Simulation summary

Within PBEsol+SOC, cubic Ba₂FePtO₆ in Fm3̄m is found to have an electronic DOS in a window of about ±0.2 eV centered on the Fermi energy of 0.506 states/eV per atom, a largest single-site spin moment (m_max) of 3.621 μB and a magnitude of the largest atomic orbital magnetic moment of 0.121 μB. orthorhombic Sr₂Pd₂Ag in Immm was studied in PBEsol, where its electronic DOS in a window of about ±0.2 eV centered on the Fermi energy equals 0.336 states/eV per atom, its GH equals 24.35 GPa, its Young's modulus (Voigt–Reuss–Hill average) equals 64.67 GPa, its VRH Poisson's ratio equals 0.328, its vL (polycrystal) equals 3.691 km s⁻¹ and its polycrystalline transverse sound velocity equals 1.868 km s⁻¹.